BaMgCdCl6 (P-31c)
functional: r2SCAN+rVV10 shifted to the HSE06 gap
refractive index at 589 nm (across c): 1.74
refractive index at 589 nm (along c): 1.73

monoclinic Ag5Rh2F12 (silver rhodium fluoride) (C2/m, No. 12)
functional: r2SCAN shifted to the HSE06 gap
refractive index at 589 nm (at 7° from b): 1.11
refractive index at 589 nm (nearly perpendicular to the ab plane): 2.02
refractive index at 589 nm (at 4° from a): 2.94

orthorhombic MoCr2Si6 (molybdenum chromium silicide) (C222, No. 21)
functional: r2SCAN shifted to the HSE06 gap
refractive index at 589 nm (along a): 6.90
refractive index at 589 nm (along b): 7.13
refractive index at 589 nm (along c): 5.15

monoclinic GdCo3O6 (gadolinium cobalt oxide) (C2/m, No. 12)
functional: r2SCAN+U shifted to the HSE06 gap
refractive index at 589 nm (perpendicular to the ab plane): 2.23
refractive index at 589 nm (along a): 2.35
refractive index at 589 nm (along b): 2.35

orthorhombic CsBi2CuS4 (cesium bismuth copper sulfide) (Cmc2_1, No. 36)
functional: r2SCAN shifted to the HSE06 gap + spin-orbit coupling
refractive index at 589 nm (along a): 4.00
refractive index at 589 nm (along b): 3.83
refractive index at 589 nm (along c): 4.20

monoclinic Li4CrAsO6 (C2, No. 5)
functional: r2SCAN+U shifted to the HSE06 gap
refractive index at 589 nm (perpendicular to the ab plane): 1.84
refractive index at 589 nm (along b): 1.93
refractive index at 589 nm (along a): 1.93

rhombohedral SnTaV3O12 (tin tantalum vanadium oxide) (R3c, No. 161)
functional: r2SCAN shifted to the HSE06 gap
refractive index at 589 nm (across c): 2.01
refractive index at 589 nm (along c): 2.00

triclinic C4H6F4Li2N2O11S4 (P-1, No. 2)
functional: r2SCAN+rVV10 shifted to the HSE06 gap
refractive index at 589 nm (at 52° from c): 1.51
refractive index at 589 nm (at 49° from b): 1.55
refractive index at 589 nm (at 23° from a): 1.57